{"compound": "LiPd", "space_group": "P-6m2", "method": "TASK", "remark": "not checked against measurements", "total Fermi surface area, summed over both spins [Å⁻²]": 24.5, "average Fermi velocity [×10⁵ m/s]": 10.8, "DOS at E_F [states/(eV atom)]": 0.200}
{"compound": "Rh₂Si", "space_group": "Pnma", "system": "(101) slab, outer planes as cut: Rh/Si/Rh/Rh at depths of 0.0/0.4/0.6/0.8 Å, axes: 5.5 × 3.9 × 7.4 Å", "method": "RPBE//rev-vdW-DF2", "remark": "not checked against measurements", "E_vac − E_F [eV]": 4.6}
{"compound": "CF/NH-terminated TiN(111), NH filling the next N layer", "system": "coverage 1.08 × 10¹⁴ cm⁻², molecular state", "method": "r²SCAN+rVV10", "remark": "not checked against measurements; an idealized termination; at best metastable, as a reacted form is lower in r2SCAN+rVV10; a bond of the surface opens", "adsorbate binding energy E_b (more negative = stronger binding) [eV]": -2.82}
{"compound": "O vacancy near an interface of the HfO₂/SiO₂/Si(001) stack", "system": "in HfO₂ (amorphous), distance 3.5 Å to the first SiO₂–HfO₂ boundary, interface 2, site with 3-fold hafnium coordination", "method": "hybrid DFT (HSE06)", "remark": "one site in one model; one charge is only metastable; the glass itself may hold the carrier; the defect moves or rebonds away from this site; a lower structure may be missing; this method missed its lab check", "+2/0 trap level above the silicon valence band edge [eV]": 1.69, "CTL (+2/0) depth below the Si CBM [eV]": -0.56, "E(+2/0) − E_V, with E_V of amorphous SiO₂ [eV]": 5.19, "(+2/0) charge transition level below the CBM of amorphous SiO₂ [eV]": 2.28, "E(+2/0) − E_V, with E_V of amorphous HfO₂ [eV]": 4.88, "(+2/0) charge transition level below the CBM of amorphous HfO₂ [eV]": 0.67}